Computed values

crystal & symmetry & theory & result \\
\hline
Rb2Li2GeS4 & C2/c & r2SCAN+rVV10 & effective mass of electrons at an angle of 11° to the normal of the (100) plane 0.48 m0; electron mass 11° off the c-axis 0.72 m0; m$_e$* along b 1.1 m0 \\
BaGaSc & No. 129 & r2SCAN meta-GGA & modulus of rigidity (G) 19.7 GPa; modulus of elasticity in tension 49.8 GPa; transverse contraction ratio 0.26; density 4.52 g cm⁻³; hydrostatic bulk modulus 35.1 GPa; A^U 0.82 \\
C24H26Co & P-1 & r2SCAN+rVV10 & local magnetic moment on Co 0.80 Bohr magnetons \\
BaZnAlF7 & P21/c & r2SCAN meta-GGA & average QTAIM atomic volume of Ba 22.9 Å3; average QTAIM atomic volume of Zn 8.7 Å3; average QTAIM atomic volume of Al 3.0 Å3; average QTAIM atomic volume of F 13.1 Å3 \\
Ni$_9$S$_2$Sn$_2$ & No. 119 & r2SCAN meta-GGA & average QTAIM atomic volume of Ni 11.6 Å3; average QTAIM atomic volume of Sn 14.9 Å3; average QTAIM atomic volume of S 16.9 Å3 \\
Ag$_3$PtSr$_3$ & No. 12 & r2SCAN meta-GGA & electronic DOS at the Fermi energy 0.41 per eV per atom \\
Au$_7$Ca$_2$ & No. 63 & r2SCAN meta-GGA & atomic volume 20.1 Å³ per atom \\
V4O5F7 & P1 & r2SCAN+U & modulus of rigidity (G) 47.3 GPa; modulus of elasticity in tension 96.0 GPa; transverse contraction ratio 0.02; density 3.48 g cm⁻³; hydrostatic bulk modulus 26.2 GPa; A^U 2.4 \\
Hf2MnIr & P4/mmm & r2SCAN meta-GGA & average net Bader charge per Hf atom 1.50 e; average net Bader charge per Mn atom -0.76 e; average net Bader charge per Ir atom -2.24 e \\
C$_5$H$_9$N$_3$S & No. 2 & r2SCAN+rVV10 & conduction-band effective mass 2.40 m0 \\
CoMoW & No. 70 & r2SCAN meta-GGA & imaginary part of the interband dielectric function at 0.5 eV 90; imaginary part of the interband dielectric function at 0.75 eV 68; imaginary part of the interband dielectric function at 1 eV 54; imaginary part of the interband dielectric function at 1.25 eV 43; imaginary part of the interband dielectric function at 1.5 eV 40; imaginary part of the interband dielectric function at 2 eV 38 \\
Ir$_2$Mg$_3$RhY$_3$ & No. 189 & r2SCAN meta-GGA & yttrium 4d occupation number per atom 2.1; DOS-weighted average of E − E$_F$ over occupied Y 4d states -2.59 eV; rhodium 4d occupation number per atom 8.9; DOS-weighted average of E − E$_F$ over occupied Rh 4d states -2.33 eV; iridium 5d occupation number per atom 8.4; DOS-weighted average of E − E$_F$ over occupied Ir 5d states -2.49 eV \\
AlB$_4$Sc & No. 65 & r2SCAN meta-GGA & absorptive part ε$_2$ of the interband dielectric function averaged from 800 to 2500 nm 27 \\
Li3PaU2S6 & C2/m & r2SCAN meta-GGA & magnitude of m$_s$(Pa) with SOC 0.98 Bohr magnetons; magnitude of m$_s$(U) with SOC 2.33 Bohr magnetons \\
RbKAgBr3 & #11 & r2SCAN+rVV10 & bromine 4p occupation number per atom 5.7; band center ε_4p − E$_{VBM}$ of occupied Br states -1.13 eV \\
AcNa$_3$Pm$_2$Se$_6$ & No. 12 & r2SCAN+rVV10 & formation energy per atom -1.97 eV per atom \\
GeMoTi & No. 62 & r2SCAN meta-GGA & 450 nm reflectance 51 %; 550 nm reflectance 54 %; 633 nm reflectance 55 %; 650 nm reflectance 55 % \\
NiTeY$_4$ & No. 62 & r2SCAN meta-GGA & total magnetic moment per atom 0.26 μB/atom \\
Ca$_7$Mg$_2$N$_6$ & No. 12 & HSE06 hybrid DFT & computed E$_g$ (direct) 2.18 eV; computed electronic band gap E$_g$ with SOC included 2.12 eV \\
LaSc2MgCu4 & R-3m & r2SCAN meta-GGA & 400–700 nm absorption cross section per volume of a sphere in water in the small-particle limit 26 μm²/μm³; 700–1350 nm absorption cross section per volume of a sphere in water in the small-particle limit 4.6 μm²/μm³ \\
Mg3RhPt2In3 & P-62m & r2SCAN meta-GGA & V$_{zz}$ at the Mg nucleus -0.48 ×10²¹ V/m²; quadrupole asymmetry parameter for magnesium 0.31; abs(C$_Q$) for Mg 2.32 MHz; highest nuclear quadrupole resonance frequency of magnesium 0.683 MHz; V$_{zz}$ at the Rh nucleus 4.55 ×10²¹ V/m²; quadrupole asymmetry parameter for rhodium 0.00 \\
CoCu$_4$Pt$_5$ & No. 123 & r2SCAN meta-GGA & average QTAIM atomic volume of Co 9.8 Å3; average QTAIM atomic volume of Pt 16.9 Å3; average QTAIM atomic volume of Cu 10.1 Å3 \\
LaPd$_4$Sc$_2$Zn & No. 166 & r2SCAN meta-GGA & computed energy gap 0.00 eV \\
Ca$_4$Pd$_5$Y & No. 123 & r2SCAN meta-GGA & imaginary part of the interband dielectric function at 0.5 eV 28; imaginary part of the interband dielectric function at 0.75 eV 49; imaginary part of the interband dielectric function at 1 eV 48; imaginary part of the interband dielectric function at 1.25 eV 31; imaginary part of the interband dielectric function at 1.5 eV 18; imaginary part of the interband dielectric function at 2 eV 7.5 \\
Al$_2$Pd$_3$Y$_3$ & No. 193 & r2SCAN meta-GGA & electronic DOS at the Fermi energy 0.58 per eV per atom \\
CaO$_8$S$_2$Zn & No. 147 & r2SCAN meta-GGA & conduction-band effective mass 0.55 m0 \\
Zr2MoIn & P4/mmm & r2SCAN meta-GGA & unscreened plasma frequency 3.88 eV; root-mean-square Fermi velocity 4.65 ×10⁵ m/s; electrical resistivity times electron MFP 16.2 ×10⁻¹⁶ Ω m²; plasma frequency along the direction where it is lowest 3.26 eV; highest plasma frequency ω$_p$ in any direction 4.15 eV; resistivity scaling figure of merit ρλ for the best axis 14.4 ×10⁻¹⁶ Ω m² \\
AlCu$_5$P & No. 123 & r2SCAN meta-GGA & absorptive part ε$_2$ of the interband dielectric function averaged from 800 to 2500 nm 28 \\
Ca$_3$NPt & No. 62 & r2SCAN meta-GGA & 400–700 nm absorption cross section per volume of a sphere in water in the small-particle limit 14 μm²/μm³; 700–1350 nm absorption cross section per volume of a sphere in water in the small-particle limit 14 μm²/μm³ \\
O$_8$Si$_2$Sr$_3$V & No. 164 & r2SCAN+U & formation energy per atom -3.19 eV per atom \\
Cs2LiLa(BO3)2 & Pbcm & r2SCAN meta-GGA & K/μ 2.20; v$_l$ 4.40 km/s; transverse sound velocity 2.34 km/s; average sound velocity 2.62 km/s; characteristic Debye temperature Θ 310 K; κ$_L$,min 0.80 W m⁻¹ K⁻¹ \\
Ti5NbFe4 & P4/mmm & r2SCAN meta-GGA & total magnetic moment per atom 0.00 μB/atom \\